Simulation summary

At the PBEsol level, a Sb dopant on a Se site (Sb_Se) (3-fold site) in a sheet of Se₃Zr (4.17% Sb doping) (remark: doubtful: the cells may differ in a second way, such as a distortion that only some of them made, so their differences needn't come from the stated change) shows a work function of 4.83 eV. At the SCAN+rVV10 level, NbS₂Se₂Sn [C2/m, no. 12] shows an energy of formation of -0.68 eV/atom. At the PBEsol level, the (0001) facet of F₆MgMn₂ [R3̄, no. 148] (film thickness 10.1 Å) shows a calculated band gap of 2.41 eV. At the MS-B86bl level, AlIn8As9 [R3m] (far pair) (remark: doubtful: it includes the strain energy of another functional's geometry) shows an interaction energy of the pair (negative for attraction) of -0.068 eV.